Within r2SCAN + Kubo-Greenwood on PBEsol geometries, antisite mixing between the sublattices of copper dialuminide in I4/mcm (S_LRO = 0.89, versus 1 for the ordered crystal and 0 for random site occupancy, static ions, orientational average) (remark: not checked against measurements) is found to have a residual (zero-temperature) resistivity of 8.0 micro-ohm cm.